DFT results

[GFN1-xTB (tight binding)] Mo₃S₈W in Imm2, No. 44: average electron effective mass = 0.84 m₀